DFT results

Calculations on an O atom (in C5H12CuNO; bonded to C and Cu; accepting an H bond from O) of the adsorbed product of the step O-H* + Cu(dmap)2 → O-Cu(dmap)* + Hdmap (dmap = 1-dimethylamino-2-propoxo) on α-cristobalite SiO$_{2}$(101) surface with 4.9 single silanol groups per nm² (coverage = 0.61/nm2) with PBEsol ΔSCF on r2SCAN+rVV10 geometries (remark: its lab check passed, but had no case like this; the product may have lower forms) yield a core-level O 1s binding energy (from the vacuum level of the adsorbate-free surface, calibrated to one measured line) of 537.21 eV and a core-level O 1s binding-energy shift (relative to the substrate's own line) of -0.73 eV.
Calculations on the reaction In(CH3)3(g) → In(CH3)2* + CH3* (dissociative adsorption) at the two atoms of one dimer (bare As and bare As) on clean InAs(001) β2(2×4) (top-layer dimer, 2.96 nm² cell) with HSE06-D3(BJ)//r2SCAN+rVV10 (remark: r2SCAN+rVV10 missed its lab check on barriers; a barrierless path may exist) yield an activation barrier (from the adsorbed state) of 1.15 eV, a transition-state energy (relative to the separated reactants) of 0.24 eV, a reverse barrier of 2.08 eV and an overall barrier (largest rise from any state to a later one) of 1.15 eV.